Calculated properties

DFT (r2SCAN) run on Si dangling bond (backed by two O and one Si) with Sb in place of the Si near the interface of SiO2 on Si(001) (model 2), 0.9 angstroms inside the SiO₂ (amorphous) from interface 1 (remark: one site in one model; shallow levels aren't counted) finished: stable defect charge state q from VBM to CBM of Si = 0.00 e